Task: estimate the r2SCAN with semicore states result for an O atom (bonded to 2 In, 1 Ga and 1 Zn at 1.86 to 2.59 Å) in InGaZnO4 in the amorphous phase (no defects, quench #7) (remark: such values missed their lab check; a learned potential made the glass).
Answer: ¹⁷O quadrupole coupling constant (C_Q) -2.27 MHz

Task: estimate the HSE06 on r2SCAN geometries result for an O atom (of a hydroxyl; neighbours Ga at 1.91 Å (which has 4 O), Zn at 2.00 Å (4 O); H at 0.968 Å; 0.97 Å from the defect) at interstitial H (charge +1; as a hydroxyl; nearest metals Ga at 2.4 Å, Zn at 2.5 Å, Ga at 3.2 Å, In at 3.3 Å and In at 3.6 Å) in amorphous In-Ga-Zn oxide (In:Ga:Zn = 1:1:2) (remark: such values missed their lab check; a learned potential made the glass; the sign means little, as η is near 1).
Answer: ¹⁷O quadrupole coupling constant (C_Q) 6.63 MHz and η (EFG) 0.94

Task: estimate the r²SCAN result for an O atom (bonded to 2 Ga and 1 Zn at 1.81 to 1.99 Å) in amorphous In-Ga-Zn oxide (In:Ga:Zn = 1:3:6) (defect-free, quenched sample 4) (remark: such values missed their lab check; a learned potential made the glass).
Answer: ¹⁷O quadrupole coupling constant (C_Q) 5.15 MHz and η (EFG) 0.58

Q: What does r²SCAN give for an O atom (bonded to 4 In; 3.71 Å from the defect) at an O vacancy holding one H (charge -1; as H on metal; the missing O was bonded to 1 In, 1 Ga and 1 Zn; nearest metals In at 1.7 Å, In at 2.0 Å, In at 2.3 Å, Zn at 2.3 Å and Zn at 3.7 Å) in amorphous In-Ga-Zn-O (In:Ga:Zn = 5:1:6) (remark: such values missed their lab check; a learned potential made the glass; the structure isn't a minimum in HSE06; metals trap two of the electrons, and in HSE06 such forms are almost never as stable as charge +1)?
A: The ¹⁷O quadrupole coupling constant (C_Q) is -2.47 MHz and the η (EFG) is 0.30.

Task: estimate the LAK on r2SCAN geometries result for an O atom (bonded to 3 In and 1 Zn at 2.07 to 2.20 Å) in non-crystalline In-Zn oxide of metal composition In:Zn = 5:1 (no defects, quench #1) (remark: such values missed their lab check; a learned potential made the glass).
Answer: ¹⁷O quadrupole coupling constant (C_Q) 3.86 MHz

Task: estimate the LAK on r2SCAN geometries result for an O atom (bonded to 3 Ga at 1.86 to 1.92 Å) (the higher in coupling of 2 such) in Ga2O3 in the amorphous phase (no defects, quench #3) (remark: such values missed their lab check; a learned potential made the glass).
Answer: ¹⁷O quadrupole coupling constant (C_Q) 4.93 MHz

Q: What does r²SCAN give for an O atom (bonded to 1 In and 3 Zn; 3.28 Å from the defect) at interstitial H (charge +1; as a hydroxyl; nearest metals Zn at 2.4 Å, Zn at 2.4 Å, Zn at 2.5 Å, Zn at 2.9 Å and Zn at 2.9 Å) in non-crystalline In-Zn oxide of metal composition In:Zn = 1:3 (remark: such values missed their lab check; a learned potential made the glass; the sign means little, as η is near 1)?
A: The ¹⁷O quadrupole coupling constant (C_Q) is -3.06 MHz and the η (EFG) is 0.93.

Q: What does LAK on r2SCAN geometries give for an O atom (bonded to 2 In and 1 Ga; 2.03 Å from the defect) at interstitial H (charge +1; as a hydroxyl; nearest metals In at 2.7 Å, In at 2.7 Å, In at 2.9 Å, Ga at 2.9 Å and In at 3.0 Å) in amorphous In-Ga oxide (In:Ga = 1:1) (remark: such values missed their lab check; a learned potential made the glass; the sign means little, as η is near 1)?
A: The ¹⁷O quadrupole coupling constant (C_Q) is -3.46 MHz.

Q: What does r²SCAN give for an O atom (bonded to 4 In; 3.10 Å from the defect) at interstitial H (charge -1; as a hydroxyl; nearest metals In at 2.6 Å, In at 2.7 Å, In at 2.7 Å, In at 2.8 Å and In at 2.9 Å) in In2O3 in the amorphous phase (remark: such values missed their lab check; a learned potential made the glass; it may ionize in a larger cell; metals trap two of the electrons, and in HSE06 such forms are almost never as stable as charge +1)?
A: The ¹⁷O quadrupole coupling constant (C_Q) is 3.33 MHz and the η (EFG) is 0.52.

Task: estimate the r2SCAN with semicore states result for an O atom (bonded to 3 In and 1 Zn at 1.98 to 2.19 Å) in amorphous In-Ga-Zn oxide (In:Ga:Zn = 4:2:3) (defect-free, quenched sample 4) (remark: such values missed their lab check; a learned potential made the glass).
Answer: ¹⁷O quadrupole coupling constant (C_Q) -2.78 MHz

Q: What does r²SCAN give for an O atom (neighbours In at 2.05 Å (which has 4 O), In at 2.11 Å (6 O), In at 2.13 Å (4 O); 2.97 Å from the defect) at an O vacancy holding one H (charge -1; as H on metal; the missing O was bonded to 2 In and 1 Ga; nearest metals In at 2.0 Å, In at 2.0 Å, In at 3.4 Å, In at 3.4 Å and In at 3.5 Å) in non-crystalline In-Ga oxide of metal composition In:Ga = 3:1 (remark: such values missed their lab check; a learned potential made the glass; metals trap two of the electrons, and in HSE06 such forms are almost never as stable as charge +1)?
A: The ¹⁷O quadrupole coupling constant (C_Q) is 5.28 MHz and the η (EFG) is 0.34.

Task: estimate the LAK on r2SCAN geometries result for an O atom (neighbours Ga at 1.85 Å (which has 4 O), Zn at 1.99 Å (4 O), Zn at 2.06 Å (4 O), Zn at 2.40 Å (4 O); 2.82 Å from the defect) at an O vacancy (charge 0; the missing O was bonded to 2 Ga and 1 Zn; nearest metals Ga at 1.4 Å, Ga at 1.6 Å, Zn at 1.7 Å, Ga at 3.1 Å and Ga at 3.5 Å) in amorphous In-Ga-Zn oxide (In:Ga:Zn = 1:1:4) (remark: such values missed their lab check; a learned potential made the glass).
Answer: ¹⁷O quadrupole coupling constant (C_Q) -3.13 MHz and η (EFG) 0.88

Task: estimate the LAK on r2SCAN geometries result for an O atom (bonded to 2 Ga and 2 Zn at 1.87 to 2.08 Å) in amorphous In-Ga-Zn-O (In:Ga:Zn = 1:3:2) (no defects, quench #3) (remark: such values missed their lab check; a learned potential made the glass; the sign means little, as η is near 1).
Answer: ¹⁷O quadrupole coupling constant (C_Q) -2.20 MHz

Q: What does r²SCAN give for an O atom (bonded to 3 In and 1 Ga; 2.91 Å from the defect) at interstitial H (charge -1; as a hydroxyl; nearest metals In at 2.4 Å, In at 2.5 Å, In at 2.9 Å, Ga at 2.9 Å and Ga at 3.3 Å) in amorphous In-Ga-Zn-O (In:Ga:Zn = 3:1:1) (remark: such values missed their lab check; a learned potential made the glass; metals trap two of the electrons, and in HSE06 such forms are almost never as stable as charge +1)?
A: The ¹⁷O quadrupole coupling constant (C_Q) is -3.22 MHz and the η (EFG) is 0.88.

Q: What does HSE06 on r2SCAN geometries give for an O atom (bonded to 2 In and 1 Ga; 1.75 Å from the defect) at interstitial H (charge +1; as a hydroxyl; nearest metals Ga at 2.4 Å, In at 2.6 Å, In at 2.9 Å, In at 3.1 Å and In at 3.3 Å) in amorphous In-Ga-Zn-O (In:Ga:Zn = 10:1:1) (remark: such values missed their lab check; a learned potential made the glass; includes a lasting rearrangement of the glass; the sign means little, as η is near 1)?
A: The ¹⁷O quadrupole coupling constant (C_Q) is -3.19 MHz.

Task: estimate the r²SCAN result for an O atom (bonded to 3 In and 1 Zn at 2.14 to 2.21 Å) in amorphous In-Ga-Zn-O (In:Ga:Zn = 3:1:2) (no defects, quench #4) (remark: such values missed their lab check; a learned potential made the glass).
Answer: ¹⁷O quadrupole coupling constant (C_Q) -2.79 MHz and η (EFG) 0.77